Computed values

## ZnSiN2 (zinc silicon nitride) in R3m, No. 160
HSE06@PBE results
calculated energy gap: 2.06 eV